Calculated properties

DFT-r2SCAN run on Mg2TiFeRh4 (space group P4/mmm) finished: Bader volume averaged over Mg sites = 4.9 Å3, Bader volume averaged over Ti sites = 9.4 Å3, Bader volume averaged over Fe sites = 11.3 Å3, Bader volume averaged over Rh sites = 20.7 Å3
DFT-r2SCAN run on NaSrIrH6 (space group F-43m) finished: Bader volume averaged over Na sites = 9.4 Å3, Bader volume averaged over Sr sites = 18.2 Å3, Bader volume averaged over Ir sites = 20.0 Å3, Bader volume averaged over H sites = 9.3 Å3
DFT-r2SCAN run on BaRhSn (space group P213) finished: Bader volume averaged over Ba sites = 29.7 Å3, Bader volume averaged over Rh sites = 28.9 Å3, Bader volume averaged over Sn sites = 31.2 Å3
r²SCAN+U run on K4YNp3O12 (space group C2/m) finished: Bader volume averaged over K sites = 18.2 Å3, Bader volume averaged over Y sites = 12.6 Å3, Bader volume averaged over Np sites = 14.2 Å3, Bader volume averaged over O sites = 15.2 Å3
DFT-r2SCAN run on BaLa2F8 (space group P4/mmm) finished: Bader volume averaged over Ba sites = 24.7 Å3, Bader volume averaged over La sites = 18.2 Å3, Bader volume averaged over F sites = 16.1 Å3
DFT-r2SCAN run on Sr2CaMg3Sn4 (space group P-4m2) finished: Bader volume averaged over Sr sites = 23.2 Å3, Bader volume averaged over Ca sites = 15.4 Å3, Bader volume averaged over Mg sites = 9.0 Å3, Bader volume averaged over Sn sites = 51.9 Å3
r²SCAN+rVV10 run on Y5PdSb2 (space group Pnma) finished: Bader volume averaged over Y sites = 19.2 Å3, Bader volume averaged over Pd sites = 37.9 Å3, Bader volume averaged over Sb sites = 41.4 Å3
DFT-r2SCAN run on V12MoSn3 (space group Pmmm) finished: Bader volume averaged over V sites = 12.6 Å3, Bader volume averaged over Mo sites = 20.3 Å3, Bader volume averaged over Sn sites = 22.0 Å3
r²SCAN+rVV10 run on Y6IrI10 (space group P-1) finished: Bader volume averaged over Y sites = 16.8 Å3, Bader volume averaged over Ir sites = 40.8 Å3, Bader volume averaged over I sites = 48.1 Å3
DFT-r2SCAN run on MgNiIn4 (space group I4/mcm) finished: Bader volume averaged over Mg sites = 6.7 Å3, Bader volume averaged over Ni sites = 18.3 Å3, Bader volume averaged over In sites = 25.6 Å3
DFT-r2SCAN run on Mg2Zn4Ga3 (space group P-1) finished: Bader volume averaged over Mg sites = 6.8 Å3, Bader volume averaged over Zn sites = 18.0 Å3, Bader volume averaged over Ga sites = 22.0 Å3
DFT-r2SCAN run on K4GeO4 (space group P-1) finished: Bader volume averaged over K sites = 20.0 Å3, Bader volume averaged over Ge sites = 8.6 Å3, Bader volume averaged over O sites = 18.7 Å3
DFT-r2SCAN run on ZrMnAs (space group P-62m) finished: Bader volume averaged over Zr sites = 14.9 Å3, Bader volume averaged over Mn sites = 13.7 Å3, Bader volume averaged over As sites = 21.6 Å3
DFT-r2SCAN run on ZnSc6Se5 (space group C2/m) finished: Bader volume averaged over Zn sites = 28.5 Å3, Bader volume averaged over Sc sites = 11.7 Å3, Bader volume averaged over Se sites = 29.4 Å3
r²SCAN+U run on Ba3FeF9 (space group Pnma) finished: Bader volume averaged over Ba sites = 23.7 Å3, Bader volume averaged over Fe sites = 7.1 Å3, Bader volume averaged over F sites = 15.2 Å3
DFT-r2SCAN run on V4Mn3Ga (space group Pmmm) finished: Bader volume averaged over V sites = 11.9 Å3, Bader volume averaged over Mn sites = 15.1 Å3, Bader volume averaged over Ga sites = 17.1 Å3